Computed values

crystal & case & theory & remark & result \\
\hline
α-cristobalite SiO2(101) slab bearing 4.9 single silanols (≡Si-OH) per square nanometer of surface & band of the Si-O stretch of OH bonded to Hf and Si (one mode per cell) at the reacting site before the step O-Hf(NEtMe)(OH)2* + H2O → O-Hf(OH)3* + HNEtMe (earlier: Hf(NEtMe)4 binds at O-H and loses NEtMe as HNEtMe, then H2O replaces the grafted group's NEtMe with OH, releasing HNEtMe (twice)), cell covering 1.6 square nanometres & r2SCAN+rVV10 & not checked against measurements & IR intensity per cell from the dynamic dipole normal to the surface 77 km/mol \\
ruthenium(0001) carrying a quarter monolayer of oxygen in hcp hollows, (2×2) & band of the C-H stretch of CH bonded to two C and Ru (10 modes per cell) at the reacting site after the step RuCp2 → Ru(C5H5)* + C5H5*, cell covering 1.0 square nanometres & GGA-PBEsol & not checked against measurements; the product may have lower forms & IR intensity per cell from the dynamic dipole normal to the surface 2.2 km/mol \\
clean Au(111) & band of the rock of CH3 bonded to N (mixed with the antisymmetric N-C stretch of CH3 bonded to N; the 4th highest in wavenumber of 4 such; one mode per cell) at the reacting site after the step SiMe3(NMe2) → SiMe3* + NMe2*, cell covering 1.2 square nanometres & r2SCAN+rVV10 & not checked against measurements; the real surface's full reconstruction is left out; the product may have lower forms & IR intensity per cell from the dynamic dipole normal to the surface 0.0 km/mol \\
(0001) face of beta-Si3N4 carrying 6.0 NH2 sites and 6.0 NH sites per nm² & band of the antisymmetric N-H stretch of NH2 bonded to Hf (the lower in wavenumber of 2 such; one mode per cell) at the reacting site after the step N-HfCl2(NH2)* + NH3 → N-HfCl(NH2)2* + HCl (earlier: HfCl4 binds at N-H and loses Cl as HCl, then NH3 replaces the grafted group's Cl with NH2, releasing HCl), cell covering 1.5 square nanometres & r2SCAN+rVV10 & not checked against measurements; the product may have lower forms & IR intensity per cell from the dynamic dipole normal to the surface 0.1 km/mol \\
Si(100)-(2×1):H,NH2 (one of each per dimer, NH2 at the same end of every dimer in a row) & band of the C-H stretch of CH2 bonded to C and N (the higher in wavenumber of 2 such; 3 modes per cell) at the reacting site after the step N-H* + Hf(NEtMe)4 → N-Hf(NEtMe)3* + HNEtMe, cell covering 1.2 square nanometres & GGA-PBEsol & not checked against measurements; the product may have lower forms; rough, from few k-points & IR band intensity per simulation cell (sum over both field directions parallel to the surface) 43 km/mol \\
hydroxylated (-111)-oriented monoclinic HfO2 surface with 2.3 × 10¹⁴ terminal and 2.3 × 10¹⁴ bridging OH per cm² & band of the O-H stretch of hydrogen-bonded OH bonded to two Hf (the lower in wavenumber of 2 such; one mode per cell) at the reacting site after the step O-H* + MoOCl4 → O-MoOCl3* + HCl, cell covering 1.3 square nanometres & rev-vdW-DF2 & not checked against measurements; other bonds also changed, which the equation doesn't show; the product may have lower forms & IR intensity per cell from the dynamic dipole normal to the surface 82 km/mol \\
clean Mo(110) & band of the symmetric Mo-Si stretch of SiH bonded to three Mo (one mode per cell) at the reacting site before the step Cl* + SiH3* → SiH3Cl (earlier: SiH3Cl dissociates at its bond to Cl), cell covering 1.1 square nanometres & rev-vdW-DF2 & not checked against measurements & IR intensity per cell from the dynamic dipole normal to the surface 1.4 km/mol \\
Ge(100)-p(2×2) (clean, buckled dimers) & band of the Ge-Cl stretch of Cl bonded to Ge (one mode per cell) at the reacting site before the step MoO2Cl* → MoO2* + Cl* (earlier: MoO2Cl2 dissociates at its bond to Cl), cell covering 1.3 square nanometres & r2SCAN+rVV10 & not checked against measurements & IR intensity per cell from the dynamic dipole normal to the surface 3.7 km/mol \\
amorphous InGaZnO4 surface model (OH coverage = 6.9 nm⁻²) & band of the Mo-Cl stretch of Cl bonded to Mo (mixed with the In-O stretch of OH bonded to Ga and In; one mode per cell) at the reacting site before the step O-MoO2Cl* + H2O → O-MoO2(OH)* + HCl (earlier: MoO2Cl2 binds at O-H and loses Cl as HCl), cell covering 1.2 square nanometres & GGA-PBEsol & not checked against measurements; one small patch, and a learned potential made the glass; less sure, as it couples to atoms that were held & IR intensity per cell from the dynamic dipole normal to the surface 2.7 km/mol \\
clean GaN(10-10) slab & band of the O-H stretch of weakly hydrogen-bonded OH bonded to Ga (one mode per cell) at the reacting site after the step H2O(g) → OH* + H* (at two bonded surface atoms (bare Ga and bare N)), cell covering 1.3 square nanometres & GGA-PBEsol & not checked against measurements; the product may have lower forms & IR intensity per cell from the dynamic dipole normal to the surface 0.3 km/mol \\
bare Ir(111) & band of the skeletal bend at N bonded to two C and two Ir (mixed with the rock of CH3 bonded to N; the highest in wavenumber of 3 such; one mode per cell) at the reacting site before the step NMe2* + H* → HNMe2 (earlier: HNMe2 dissociates at a bond to H), 1.0 nm² cell & GGA-PBEsol & not checked against measurements & IR intensity per cell from the dynamic dipole normal to the surface 0.1 km/mol \\
bare Rh(111) & band of the Al-Cl stretch of Cl bonded to Al (one mode per cell) at the reacting site after the step AlCl3 → AlCl2* + Cl*, 1.0 nm² cell & rev-vdW-DF2 & not checked against measurements; the product may have lower forms & IR intensity per cell from the dynamic dipole normal to the surface 48 km/mol \\
hydroxylated α-Al2O3(0001) surface with 15.3 bridging OH groups per nm² & band of the scissor of CH2 bonded to C and Zn (one mode per cell) at the reacting site after the step O-SiMe3* + ZnEt2 → O-ZnEt* + SiMe3Et (earlier: SiMe3(NMe2) binds at O-H and loses NMe2 as HNMe2), cell covering 1.4 square nanometres & r2SCAN+rVV10 & not checked against measurements; the product may have lower forms & IR intensity per cell from the dynamic dipole normal to the surface 2.5 km/mol \\
bare anatase-TiO2(101) & band of the Mo-O stretch of O bonded to Mo and two Ti (one mode per cell) at the reacting site after the step MoO2Cl2 → MoO2Cl* + Cl*, cell covering 1.2 square nanometres & GGA-PBEsol & not checked against measurements; the product may have lower forms & IR intensity per cell from the dynamic dipole normal to the surface 53 km/mol \\